{"formula": "CrSi2-type HfSn2", "case": "(10-10) surface plane, top layer half a plane of Hf, then 2 Sn", "xc": "r²SCAN", "work function [eV]": 3.95}
{"formula": "Zr4BN2", "sg": "Cmcm, No. 63", "case": "(100) surface plane, top layer Zr4BN2, then Zr4BN2", "xc": "r²SCAN", "work function [eV]": 3.41}
{"formula": "CaLa2Ag3", "sg": "P4/mmm, No. 123", "case": "(100) surface plane, top layer CaLa2, then 3 Ag", "xc": "r²SCAN", "work function [eV]": 2.97}
{"formula": "Ca3AgAl3Ge2", "sg": "P-62m, No. 189", "case": "(11-21) surface plane, top layer half a plane of AgAl, then 2 Ge", "xc": "r²SCAN", "work function [eV]": 3.91}